{"compound": "zirconium nitride iodide (ZrNI)", "space_group": "R-3m", "system": "(0001) surface plane", "method": "band alignment in G0W0 (on r²SCAN's bands)", "electron affinity by G0W0 at the most stable face [eV]": 4.35}